Computed values

Cd2MgZn3Te6 in P1 | SevenNet-0 (machine-learned potential) | shear modulus (Hill average) 11.95 GPa | Young's modulus (Hill average) 32.36 GPa | highest zone-centre vibration of the computed cell 239.1 cm⁻¹ | energy of mixing from CdZn2Te3 and CdMg2Te3 in the Imm2 structure 0.995 meV/atom | Poisson's ratio (Hill average) 0.354 | longitudinal speed of sound in a polycrystal 3.200 km/s
SnGeSi in P3m1, under biaxial strain of -1% in the (0001) plane | DFT-HSE06 | energy relative to the unstrained cell 2.488 meV/atom | mean in-plane stress, positive in tension -1.594 GPa
In2GaAs2Sb in P-3m1, +2.25% shear strain between [0001] and [1-100] | DFT-HSE06 | computed band gap 0.00 eV
Li2CaSi in F-43m | DFT-r2SCAN | density 1.712 g/cm³ | mean distance to the nearest neighbour 2.956 Å | lattice constant a 6.828 Å | mean distance from the Ca site to its 8 nearest neighbours 2.956 Å
full-Heusler Ba2AuSb | DFT-r2SCAN | formation energy -1.12 eV per atom
δ′-Ti2N in I41/amd, -1% biaxial strain in the (100) plane | GFN1-xTB (tight binding) | lowest optical phonon at the zone centre (negative if imaginary) 197.0 cm⁻¹
Pb2CdSn2S5 in R-3m, +1.5% biaxial strain in the (0001) plane | DFT-PBEsol (remark: doubtful: the gap is so narrow that the bands may be crossed or inverted) | computed smallest direct gap 0.091 eV
RbScS2O8 in P-3m1 | DFT-r2SCAN | volume 15.9 Å³ per atom